Computed values

Q: What does rev-vdW-DF2 give for the splitting of adsorbed Al(CH3CH(CH2)CH3)Br2 into surface-bound Al(CH3CH(CH2)CH3)Br and one bromine adatom on the Al/Sc-terminated (111) face of Al3Sc (remark: this method puts whole depositions too far uphill)?
A: The reaction energy with each species adsorbed separately is -0.17 eV.

Q: What does r2SCAN + spin-orbit coupling give for PbHgSr (P63mc, no. 186) (relaxed using the r2SCAN functional)?
A: The ballistic conductance per unit area across the (0001) plane is 0.0766 ×10¹⁵ S/m², the ballistic conductance per unit area across the (10-10) plane is 0.0945 ×10¹⁵ S/m², the ballistic conductance per unit area across the (11-20) plane is 0.0957 ×10¹⁵ S/m² and the ballistic conductance per unit area across the (10-11) plane is 0.0927 ×10¹⁵ S/m².

Task: estimate the detailed balance with unit sticking on r2SCAN+rVV10//rev-vdW-DF2 result for CH3C(CH3)NH adsorbed on Rh(111) (remark: the same calculation in rev-vdW-DF2 missed its lab check on binding energies; the slab's lower magnetic state isn't used).
Answer: common logarithm of the desorption rate coefficient k_des in s⁻¹ at 200 °C -1.3, common logarithm of the desorption rate coefficient k_des in s⁻¹ at 300 °C 2.1 and common logarithm of the desorption rate coefficient k_des in s⁻¹ at 400 °C 4.5

Task: estimate the DFT (PBEsol) result for Mg at the Σ17 (410)[001] symmetric tilt grain boundary in fcc Cu (one solute atom per 0.79 nm²) (remark: the same calculation in r2SCAN missed its lab check).
Answer: segregation energy at the most stable site, relative to a substitutional site in bulk Cu (negative = favorable segregation) -1.03 eV